DFT results

formula & symmetry & theory & formation energy [eV per atom] \\
\hline
trigonal FeTiI$_4$ & P$\bar{3}$m1 & r2SCAN+U & -0.7 \\
Rh2CuZn4Sn & R3m & r2SCAN & -0.3 \\
Cs2CeF6 & P-3m1 & PBE & -3.4 \\
Ta3B8 & P6/mmm & r2SCAN & -0.6 \\
monoclinic K$_4$(CO$_3$)(O$_2$) & Cm & r2SCAN & -1.6 \\
V3Fe2Ge3B & P63/mcm & PBEsol & -0.4 \\
monoclinic LiCuFeF$_6$ & C2 & r2SCAN & -2.4 \\
orthorhombic MnCoB$_8$ & P2$_1$2$_1$2 & r2SCAN & -0.1 \\
tetragonal CePt$_2$Sn$_2$ & P4/nmm & PBE & -0.8 \\
tetragonal K$_2$ZnSiTe$_4$ & I$\bar{4}$ & r2SCAN & -0.7 \\
GdScB4 & P6/mmm & r2SCAN & -0.7 \\
tetragonal MgMnPd$_2$Te$_2$ & P$\bar{4}$m2 & r2SCAN & -0.6 \\